First-principles data

r²SCAN molecular dynamics run on InP (indium phosphide) (space group F-43m, No. 216), primary knock-on indium atom, primary knock-on atom with 4 bonds to P, given 17.2 eV of kinetic energy along [-1 -0.72 0.65], 11° from head-on with a bonded neighbor, aimed 0.5 Å wide of the P atom 2.5 Å ahead, one 144-atom simulation at 0 K finished: PKA displacement at t = 7.21 fs = 0.38 Å, PKA displacement at t = 11.57 fs = 0.61 Å, PKA displacement at t = 16.29 fs = 0.83 Å, PKA displacement at t = 23.48 fs = 1.10 Å, PKA displacement at t = 33.38 fs = 1.38 Å, PKA displacement at t = 50.12 fs = 1.80 Å